DFT-HSE06 gives NiRhRuO₆ (P3̄1c) a calculated smallest direct gap of 0.90 eV.